First-principles data

## bare NiSi (010) substrate (Pnma axes, b < a, c), surface Ni atom (bonded to 4 Si, and to Mg of the adsorbate; level with the adsorbate-free surface's top heavy atom) beside adsorbed MgCp2 (with a ligand detached from its metal), θ = 0.89 nm⁻²
RPBE ΔSCF on r2SCAN+rVV10 geometries results
remark: its lab check passed, but had no case like this; the thin slab distorts; the surface is metastable, as it has a lower form; partly dissociated, with a bond stretched by over 18%; at best metastable, as a reacted form is lower
nickel 2p3/2 core-electron binding energy shift (ΔCEBE) from the same level in the substrate: -0.67 eV